Calculations on the reaction [C2H3O2]* + Ru(EtCp)(dmpd) → dmpd* + [C2H3O2]Ru(EtCp) (Ru(EtCp)(dmpd) = (2,4-dimethylpentadienyl)(ethylcyclopentadienyl)ruthenium) at a full inhibitor layer of acetic acid (bound by AcOH + OH* → C2H3O2* + H2O; 0.7 per nm²) on methylated a-SiO2 (SiOCH model) with 2.8 Si-CH3 and 1.4 OH per nm² (1.45 nm² supercell, gas pressure 10 Pa) with transition-state theory on ωB97M-V//r2SCAN+rVV10 (remark: not checked against measurements; a higher saddle may lie on the way; from a constrained structure, not a true saddle; one patch of a glass that a learned potential made; the slab may have a lower form; with estimated vibrations) yield a log10 of the rate constant of the reaction from the adsorbed state in s⁻¹ (250 °C) of -25.6.

With DFT (PBEsol), we obtain for the band of the symmetric stretch of H bonded to two Si (one mode per cell) at the reacting site after the step Si2H5* → SiH* + SiH4(g) (at two bonded surface atoms (Si-Si2H5 and Si-H)) on Si(110) covered with hydrogen except at the reacting site (1.3 nm² surface cell) (remark: not checked against measurements; the product may have lower forms) an infrared intensity (per cell, field normal to the surface) of 0.5 km/mol.